Calculated properties

With r2SCAN+D3(BJ), we obtain for a (100) slab of Ir-Zn compound Ir3Zn (#139) (5.7 Å film) a surface energy of 3.2 J/m². Calculations on Ga substituting for Zn in Cd4ZnO5 (R3m) (1 in 4) with vdW-DF-cx (remark: doubtful: it includes the strain energy of another functional's geometry) yield a substitution energy of -1.0 eV. Calculations on a (100) slab of vanadium aluminum oxide VAlO3 (#11) (19.6 Å film) with HISS (remark: not the ground state; doubtful: it includes the strain energy of another functional's geometry) yield a surface energy of 1.7 J/m². With optB88-vdW, we obtain for a (0001) slab of Pt-Pd-Bi compound PtPd3Bi8 (#148) (7.8 Å film) (remark: doubtful) a density of states within about 0.2 eV of the Fermi level of 0.430 states/eV per atom. With WC, we obtain for the scandium gallium nitride Sc5GaN6 (#123) (remark: doubtful: it includes the strain energy of another functional's geometry) a formation energy of -1.8 eV per atom. Calculations on W substituting for V in KVCl6 (F-43m) (1 in 4) with B1WC yield a net spin moment of the cell of 1 μB and a largest spin moment on one atom of 0.274 μB. With vdW-DF, we obtain for a (11-20) slab of Ti-Ru compound Ti4Ru (#166) (8.8 Å film) a density of states within about 0.2 eV of the Fermi level of 1.317 states/eV per atom. With GGA-PBEsol, we obtain for the lanthanum rhodium indium silicide La3RhIn3Si2 (#157) (remark: doubtful: the average over energy may be far from the value at the Fermi level itself, and can even change the other way) a density of states within about 0.4 eV of the Fermi level of 0.463 states/eV per atom. With r2SCAN+rVV10, we obtain for Al substituting for Co in La2Co2Si (R-3m) (1 in 14) a density of states within about 0.4 eV of the Fermi level of 0.935 states/eV per atom. With GGA-PBEsol, we obtain for a (110) slab of Ti-Nb-Mn compound TiNb2Mn3 (#123) (4.2 Å film) a mean distance to the nearest neighbour of 2.442 Å, a distance between the film's outermost nuclei of 2.314 Å and a shortest distance between two atoms of 2.429 Å. With optB88-vdW, we obtain for Sb on the As site in IrAsTe (#198) (1 in 8) (remark: doubtful: it includes the strain energy of another functional's geometry) a substitution energy of 0.3 eV. With rev-vdW-DF2, we obtain for the thallium zirconium selenide Tl4ZrSe4 (#12) (remark: doubtful) a mean electron effective mass of 0.56 electron masses. With GGA-PBEsol, we obtain for a (001) slab of Ni-Cu compound NiCu (#141) (15.7 Å film) a surface energy of 2.3 J/m². With OFR2, we obtain for a neutral Hf vacancy (next to 5 Bi, 3 Hf and 1 Ti) in Hf-Ti-Bi compound Hf3TiBi4 (#59) (32-atom cell) a density of states within about 0.4 eV of the Fermi level of 0.782 states/eV per atom. Calculations on Se on the S site in rhodium bismuth sulfide Rh3Bi2S2 (#199) (1 in 8) with PET-OMAD-S (machine-learned potential) yield a substitution energy of 0.3 eV. With SOGGA, we obtain for the Mg-La-Au-Ga compound MgLa2Au3Ga4 (#115) a density of states within about 0.4 eV of the Fermi level of 0.520 states/eV per atom. With r2SCAN+SOC, we obtain for a neutral Ir vacancy (next to 12 Ir) in Ir-Rh compound Ir7Rh (#225) (32-atom cell) a density of states within about 0.4 eV of the Fermi level of 0.978 states/eV per atom. With r²SCAN, we obtain for a (010) slab of Ru-Co-Ni compound Ru2Co3Ni2 (#8) (7.1 Å film) a net magnetic moment of 1.5 μB per atom. With MVS, we obtain for the cesium copper antimonide Cs5CuSb2 (#166) a hole mass (harmonic mean over directions) of 1.056 m_e. With r2SCAN+rVV10, we obtain for the Mg-Rh-Ni compound Mg4RhNi (#97) a formation energy of -0.2 eV per atom. With PET-OMat-S (machine-learned potential), we obtain for Lu on the Sc site in Ca-Sc-Zn compound CaScZn4 (#216) (1 in 4) a substitution energy of 0.0 eV. Calculations on a (010) slab of vanadium carbide V3C (#62) (16.4 Å film) with r2SCAN+rVV10 yield a surface energy of 3.6 J/m². With PBEsol+D3, we obtain for a neutral Al vacancy (site 3 of 3) in Al6PAs5 (P-4m2) (48-atom cell, from the pure elements) (remark: doubtful: it includes the strain energy of another functional's geometry) a formation energy of 3.7 eV. With GGA-PBEsol, we obtain for a (001) slab of Y-Co-Pd compound Y4CoPd (#15) (10.2 Å film) a density of states within about 0.2 eV of the Fermi level of 1.188 states/eV per atom. Calculations on a neutral Cu vacancy (site 1 of 2) in indium copper oxide InCu3O2 (#72) (36-atom cell, from the pure elements) with GGA-PBEsol yield a formation energy of -0.2 eV. With PBEsol+DMFT, we obtain for Cu substituting for Ni in wolframite-type NiMoO4 (P2/c) (1 in 4) (remark: not the ground state) a largest lasting moment of a d shell in the paramagnet of 1.811 μB and a largest instantaneous moment of a d shell of 1.869 μB. With HSE06, we obtain for a neutral Mn vacancy in lithium manganese fluoride Li2MnF5 (#15) (32-atom cell, from the pure elements) (remark: doubtful: it includes the strain energy of another functional's geometry) a formation energy of 9.6 eV. Calculations on a (001) slab of Co-Pt compound CoPt2 (#63) (3.8 Å film) with LDA yield a work function of 5.5 eV. With GGA-PBEsol, we obtain for the Mn-Fe-Co compound Mn2FeCo (#119) (remark: doubtful) an elastic constant C12 of 183.6 GPa, an elastic constant C13 of 142.4 GPa, an elastic constant C33 of 326.9 GPa, an elastic constant C44 of 205.1 GPa, a largest spin moment on one atom of 1.736 μB and a Poisson's ratio (Hill average) of 0.211. With GGA-PBEsol, we obtain for a (0001) film of Hf-Ta-Nb compound HfTa2Nb2 (about 10 Å thick (on the ordered crystal's own axes)) a work function of 4.1 eV. Calculations on Ba2AgB2O6 (C2/m) with r2SCAN+SOC yield a density of states within about 0.4 eV of the Fermi level of 0.114 states/eV per atom. With HSE06, we obtain for BaCuPS4 (100) (#82) (13.5 Å film) a calculated smallest direct gap of 3.393 eV.